When rhombohedral NaBiS2 (No. 166) (same cell size and shape as NaDyS2) is calculated with PBEsol, the avg. NN distance r_NN is 2.795 Å and the mean Bi-site bond distance (CN = 6) is 2.787 Å.

We ran r2SCAN on tetragonal Y3RuNi2 (No. 123) (same cell size and shape as Y3RuAu2) and found that its avg. NN distance r_NN is 3.015 Å and its mean Ni-site bond distance (CN = 14) is 3.258 Å.

We ran r2SCAN on tetragonal TiV2Mn3 (No. 123) (same cell size and shape as TiNb2Mn3) (remark: doubtful) and found that its avg. NN distance r_NN is 2.592 Å and its mean V-site bond distance (CN = 8) is 2.589 Å.

We ran r2SCAN+D3(BJ) on trigonal Ti3Se5Te (No. 156) (same cell size and shape as Zr3Se5Te) and found that its avg. NN distance r_NN is 2.628 Å and its mean Ti-site bond distance (CN = 6) is 2.643 Å.

When trigonal AgC2N3 (P3121) (+3% uniaxial strain along [1-100], other dimensions held) is calculated with r2SCAN, the avg. NN distance r_NN is 1.334 Å, the shortest N–neighbor distance in the first coordination shell is 1.167 Å and the distance from N to its farthest first-shell neighbor is 1.283 Å.

When GaBr2I (P63/mmc) (-1.5% biaxial strain in the (11-20) plane, other dimensions held) is calculated with r2SCAN, the avg. NN distance r_NN is 2.806 Å, the shortest Ga–neighbor distance in the first coordination shell is 3.088 Å and the distance from Ga to its farthest first-shell neighbor is 3.091 Å.

We ran r2SCAN on rhombohedral NaScS2 (No. 166) (same cell size and shape as NaAlS2) and found that its avg. NN distance r_NN is 2.574 Å and its mean Sc-site bond distance (CN = 6) is 2.526 Å.

When ε-Bi2O3 (+3% biaxial strain in (100), no Poisson relaxation) is calculated with r2SCAN, the avg. NN distance r_NN is 2.115 Å, the shortest Bi–neighbor distance in the first coordination shell is 2.098 Å and the distance from Bi to its farthest first-shell neighbor is 2.677 Å.

We ran r2SCAN on TiRu2P2 (I4/mmm) (on the lattice of ScRu2P2) and found that its avg. NN distance r_NN is 2.420 Å and its mean Ti-site bond distance (CN = 16) is 3.039 Å.

When cubic MgYCu4 (No. 216) (same cell size and shape as MgYCo4) is calculated with r2SCAN, the avg. NN distance r_NN is 2.607 Å and the mean Cu-site bond distance (CN = 6) is 2.481 Å.

We ran r2SCAN on hexagonal Y4C2SbP (No. 187) (same cell size and shape as Sc4C2SbP) and found that its avg. NN distance r_NN is 2.478 Å and its mean Y-site bond distance (CN = 3) is 2.368 Å.

When wurtzite ZnTe (+3.38% shear, axes [1-100] and [11-20]) is calculated with r2SCAN, the avg. NN distance r_NN is 2.636 Å, the shortest Te–neighbor distance in the first coordination shell is 2.636 Å and the distance from Te to its farthest first-shell neighbor is 2.658 Å.

When orthorhombic CdSeO4 (No. 31) (same cell size and shape as MgSeO4) is calculated with r2SCAN, the avg. NN distance r_NN is 1.719 Å and the mean Cd-site bond distance (CN = 6) is 2.245 Å.

When tetragonal PtSeO4 (No. 82) (same cell size and shape as PtSO4) is calculated with r2SCAN, the avg. NN distance r_NN is 1.728 Å.

We ran r2SCAN on tetragonal BaScGeF (No. 129) (same cell size and shape as BaAlGeF) and found that its avg. NN distance r_NN is 2.630 Å and its mean Sc-site bond distance (CN = 4) is 2.671 Å.

We ran r2SCAN on tetragonal VRuSi (No. 107) (same cell size and shape as MoRuSi) and found that its avg. NN distance r_NN is 2.539 Å and its mean V-site bond distance (CN = 14) is 2.801 Å.

We ran HSE06+D3 on AlFBrI (R3m) (on the lattice of ScFBrI) and found that its avg. NN distance r_NN is 2.535 Å and its mean Al-site bond distance (CN = 3) is 2.209 Å.

When rhombohedral Lu2ZnTiO6 (No. 148) (same cell size and shape as La2ZnTiO6) is calculated with r2SCAN, the avg. NN distance r_NN is 2.046 Å and the mean Lu-site bond distance (CN = 3) is 2.203 Å.

When trigonal Ga2AlAsSb2 (No. 156) (same cell size and shape as Ga2AlPSb2) is calculated with r2SCAN, the avg. NN distance r_NN is 2.530 Å and the mean As-site bond distance (CN = 4) is 2.503 Å.

We ran r2SCAN on rhombohedral ordered In0.5Al0.5N (No. 160) (+1.6% biaxial strain in (10-10), no Poisson relaxation) and found that its avg. NN distance r_NN is 1.966 Å, its shortest N–neighbor distance in the first coordination shell is 1.876 Å and its distance from N to its farthest first-shell neighbor is 2.214 Å.

When tetragonal Gd3TiO (No. 115) (same cell size and shape as Gd3ZrO) is calculated with PBEsol (remark: doubtful), the avg. NN distance r_NN is 2.595 Å and the mean Ti-site bond distance (CN = 12) is 3.391 Å.

We ran r2SCAN on orthorhombic Ti3PtB4 (No. 47) (same cell size and shape as V3PtB4) and found that its avg. NN distance r_NN is 2.002 Å and its average distance from the Ti site to the atoms in its nearest-neighbour shell is 2.290 Å.

We ran PBEsol on V3NbN4 (Pmm2) (on the lattice of Ta3NbN4) and found that its avg. NN distance r_NN is 2.191 Å and its mean V-site bond distance (CN = 6) is 2.204 Å.

When HfZrRu2Bi2 (P-4m2) (on the lattice of HfZrRu2Sb2) is calculated with r2SCAN, the avg. NN distance r_NN is 2.725 Å and the mean Bi-site bond distance (CN = 4) is 2.728 Å.